Calculated properties

[r2SCAN with HSE06 band edges] 3C-SiC (space group F-43m), Cu on Si's site, in the growth that favours it most, with chemical potentials relative to the elements of 0 eV for Cu and -0.59 eV for Si (remark: an unsure finite-size correction; not checked against measurements): formation energy in the -3 charge state with the Fermi level at the valence band maximum = 11.32 eV
[r2SCAN with HSE06 band edges] o-HfO2 (space group Pca2_1, orthorhombic), substitutional Li on the Hf site (Li_Hf), in the growth that favours it most, with chemical potentials relative to the elements of -2.8 eV for Li and -9.15 eV for Hf (remark: the defect may not keep this charge in a larger cell; not checked against measurements): formation energy in the +2 charge state with the Fermi level at the valence band maximum = 4.28 eV
[HSE06 hybrid DFT] baddeleyite (ZrO2), Fe interstitial (Fe_i), with the pure elements as reservoirs (remark: a lower state may be missing; a hybrid suits this metal reservoir poorly; not checked against measurements): formation energy in the 0 charge state with the Fermi level at the valence band maximum = 3.59 eV, formation energy in the -1 charge state with the Fermi level at the valence band maximum = 8.48 eV